Simulation summary

[DFT (r2SCAN)] rhombohedral Ir-Co-Ag-Al compound IrCo₂AgAl₄ [No. 166], on the lattice of IrCo2NiAl4: near-Fermi-level density of states (DOS, window half-width ≈ 0.2 eV) = 0.621 states/eV per atom
[DFT (r2SCAN)] cubic Ir-Ni compound IrNi [No. 221]: near-Fermi-level density of states (DOS, window half-width ≈ 0.2 eV) = 1.077 states/eV per atom, ⟨v_F⟩ = 4.322 10⁵ m/s, polycrystalline shear modulus in the Voigt-Reuss-Hill approximation = 75.96 GPa, Young's modulus (Voigt–Reuss–Hill average) = 210.3 GPa, C11 = 311.6 GPa, C12 = 299.5 GPa
[DFT (r2SCAN)] orthorhombic dicobalt carbide [No. 58], -2.25% uniaxial strain along [100] (remark: doubtful: the average over energy may be far from the value at the Fermi level itself, and can even change the other way): near-Fermi-level density of states (DOS, window half-width ≈ 0.2 eV) = 0.844 states/eV per atom
[BLYP] tetragonal Tl₂Ni₂PtIrTi₂ [No. 115]: near-Fermi-level density of states (DOS, window half-width ≈ 0.2 eV) = 0.925 states/eV per atom